{"compound": "Tl2Rh2US6", "space_group": "C2/m, No. 12", "method": "r2SCAN", "electric field gradient Vzz at Tl [×10²¹ V/m²]": -14.9, "Tl quadrupolar asymmetry parameter ηQ": 0.16, "electric field gradient Vzz at Rh [×10²¹ V/m²]": -1.36, "Rh quadrupolar asymmetry parameter ηQ": 0.92}
{"compound": "rhombohedral lanthanum tungsten nitride", "method": "r2SCAN", "electric field gradient Vzz at N [×10²¹ V/m²]": -1.40, "N quadrupolar asymmetry parameter ηQ": 0.50, "N quadrupolar coupling magnitude [MHz]": 0.694, "highest nuclear quadrupole resonance frequency of nitrogen [MHz]": 0.607}